| Formula | Space group | Case | Functional | Local moment on the solute [μB] | Change in the total moment from the defect [μB] |
|---|---|---|---|---|---|
| bcc Fe | Im-3m | Pt on Fe's site | GGA-PBEsol | 0.5 | 0.2 |
| α-Co | - | palladium on a lattice site complexed with a lattice vacancy, in the lowest form on its migration path | RPBE | 0.3 | -2.1 |